clean InP (110), reaction Mg(C5H5)2(g) → MgC5H5* + C5H5* (dissociative adsorption; MgC5H5 goes to the In atom and C5H5 to the P atom) at two top atoms that surface each other across a trough (bare In and bare P), 1.47 nm² surface cell by r2SCAN+rVV10 → Mg-In distance in the product between the atoms that were meant to bond 3.34 Å, length of the newly formed C-P bond in the product 1.99 angstrom